First-principles data

Σ59 (3 3 10)[1-10] symmetric tilt grain boundary in bcc Ta by r2SCAN (remark: may include another fault beside the boundary; may depend on the cell's size) → d_min(Ta-Ta) 2.64 Å
amorphous InGaZnO4, O atom (bonded to 2 In, 1 Ga and 1 Zn; 3.95 Å from the defect) at interstitial H (charge -1; as a hydroxyl; nearest metals Ga at 2.6 Å, Zn at 2.6 Å, Zn at 2.8 Å, In at 2.9 Å and In at 3.1 Å) by r2SCAN (remark: such values missed their lab check; a learned potential made the glass; metals trap two of the electrons, and in HSE06 such forms are almost never as stable as charge +1) → C_Q (e²qQ/h) of ¹⁷O 4.30 MHz, η_Q 0.65
protonolysis reaction RhCl(PF3)2(g) + CH3OH(g) → Rh(CH3O)(PF3)2(g) + HCl(g) by PW6B95-D3(BJ)//ωB97X-D3(BJ) (remark: the same calculation in ωB97M-V missed its lab check on transition metals' reaction enthalpies) → reaction enthalpy ΔH_r (298 K) 62.9 kJ/mol
O atom in an interstitial site at the Σ9 (221) symmetric tilt grain boundary with tilt axis [1-10] in CsCl-type RuAl, one solute atom per 0.80 nm² by RPBE (remark: not checked against measurements) → minimum segregation energy over all sites, referenced to an interstitial site in bulk RuAl (negative = attractive) -1.28 eV
polar orthorhombic (Pca21) Hf0.5Zr0.5O2 with Ba on 3.12% of the cation sites and compensating vacancies on 1.56% of the O sites, (111) film at -2% biaxial strain, one quasi-random Zr16Hf15BaO63 cell by r2SCAN+rVV10 → average dynamical charge of Ba, Born (transverse) 2.88 e, average dynamical charge of Hf, Born (transverse) 5.24 e, average dynamical charge of Zr, Born (transverse) 5.31 e, average dynamical charge of O, Born (transverse) -2.64 e
SiHCl3 adsorbed on the Co/Si termination of CoSi(100) by rev-vdW-DF2 (remark: this method missed its lab check on binding energies; a pose with a barely broken bond is lower; some starts fell apart, so it may be short-lived) → free energy of adsorption with harmonic vibrational contributions at 200 °C and 10 Pa 0.07 eV, free energy of adsorption with harmonic vibrational contributions at 300 °C and 10 Pa 0.32 eV, free energy of adsorption with harmonic vibrational contributions at 400 °C and 10 Pa 0.57 eV
reaction Mo(acac)3(g) + 3/4 NH3(g) → Mo(s) + 3 CH3CHO(g) + 21/8 C2H4(g) + 3/4 HCN(g) + 3 CO(g), acac: acetylacetonate by optB88-vdW//rev-vdW-DF2 (remark: this method missed its lab check, putting depositions too far uphill) → ΔE_rxn (electronic) 8.91 eV, free energy change of the reaction at 200 °C, 1 bar of each gas 2.15 eV, free energy change of the reaction at 300 °C, 1 bar of each gas 0.89 eV, free energy change of the reaction at 400 °C, 1 bar of each gas -0.35 eV
the reaction NO* → N* + O* on Rh(111) by optB88-vdW//rev-vdW-DF2 (remark: the same calculation in rev-vdW-DF2 missed its lab check) → activation barrier relative to the adsorbed reactant 1.49 eV
HF on Al-terminated γ-TiAl(110) by rev-vdW-DF2 (remark: this method missed its lab check; some starts fell apart, so it may be short-lived) → adsorbate binding energy (negative = attractive) -0.26 eV
gaseous ZrCl(OEt), name: chloro(ethoxo)zirconium by binary-encounter-Bethe (BEB) theory on Hartree-Fock orbitals with an ωB97M-V threshold (remark: not checked against measurements; its ionization threshold is unsure; Hartree-Fock's electronic state may differ from DFT's; a ground state's spin is unsure) → σ_ion (total, electron impact, 50 eV) 14.1 Å², σ_ion (total, electron impact, 70 eV) 14.8 Å², σ_ion (total, electron impact, 100 eV) 14.3 Å², σ_ion (total, electron impact, 200 eV) 11.3 Å², σ_ion (total, electron impact, 500 eV) 6.65 Å², σ_ion (total, electron impact, 1000 eV) 4.03 Å²
amorphous phase of In-Ga-Zn-O with 1:3:2 cation stoichiometry, H atom (neighbours Ga at 1.64 Å (which has 4 O), Zn at 2.02 Å (3 O); nearest O at 2.68 and 2.77 Å) at an O vacancy holding one H (charge 0; as H on metal; the missing O was bonded to 2 Ga and 1 Zn; nearest metals Ga at 1.7 Å, Zn at 2.0 Å, Ga at 2.8 Å, Ga at 3.3 Å and Ga at 3.3 Å) by LAK on r2SCAN geometries (remark: a learned potential made the glass; it may ionize in a larger cell; this form is never the stable one in HSE06) → l = 0 component of the spin population in the atom's PAW augmentation sphere 0.002 electrons
electron-impact ion-pair formation from gas-phase GeBr2 giving GeBr⁺ and Br⁻ by CCSD(T)//ωB97X-D3(BJ) (remark: not checked against measurements) → thermochemical threshold at 0 K 7.41 eV
Sn(OMe)4 adsorbed on α-cristobalite SiO2(101) with 4.9 single silanols per nm², coverage 0.61 per nm², intact by r2SCAN+rVV10 (remark: this method missed its lab check) → electronic adsorption energy ΔE_ads, exothermic negative -1.75 eV
the reaction SiH3* → SiH2* + H* on Si-terminated Mo5Si3(110) by harmonic transition-state theory on RPBE//rev-vdW-DF2 → log10 k_f(200 °C) in s⁻¹ 7.4, log10 k_f(300 °C) in s⁻¹ 8.3, log10 k_f(400 °C) in s⁻¹ 9.0, log10 of the reverse rate constant in s⁻¹ at 300 °C, per site at unit coverages 8.0
regular Si-O bond near the interface of Al2O3 on Si(001), 0.0 Å into the Si from interface 1, the upper (001) face of Si against Al2O3, total charge 0, reaction: Si-O + H2O → Si-OH + H-O by r2SCAN (remark: one path at one site in one model; the bonds that change differ from those named; only H's modes are counted; not checked against measurements) → zero-point energy correction to the forward activation energy, with hydrogen -0.054 eV, zero-point energy correction to the forward activation energy, with deuterium -0.038 eV, zero-point correction to the reverse barrier with hydrogen -0.046 eV, ΔZPE of the reverse barrier with deuterium -0.032 eV, ΔZPE of reaction for H -0.008 eV, ΔE_ZPE (reaction, D) -0.006 eV
InGaZnO4 (space group R3m) doped with 3.1×10²¹ cm⁻³ Ta on 25% of the Zn sites, crystal with Ga and Zn in separate layers, periodic array of neutral dopants, at the undoped r2SCAN lattice, site symmetry m, no spin-orbit coupling by HSE06 on r2SCAN geometries (remark: not checked against measurements; another form is close in energy, and other methods may prefer it) → height of the Fermi level above the conduction band bottom for rigid-band doping of the pure crystal to the same free-electron density 2.748 eV, D(E_F) for rigid bands of the pure host at matched electron density 5.3e+21 per eV per cm³